DFT results

BEEF-vdW run on Pd10AlGaAs2 [I4/mmm, No. 139] finished: atomic volume = 16.1 Å3/atom